DFT results

* Mg2GeO4 (C2/m): HSE06 electron effective mass 0.34 electron masses
* Sr2PbTiO6 (P4mm): PBEsol electron effective mass 0.30 electron masses